First-principles data

β-MoB [Cmcm] | DFT-r2SCAN | rms displacement along one axis at 0 K (Mo) 0.030 Å | rms displacement along one axis at 0 K (B) 0.054 Å
ZnIn2Se4 [P-42m] | r2SCAN+rVV10 and r2SCAN | mean longitudinal polar phonon 24 meV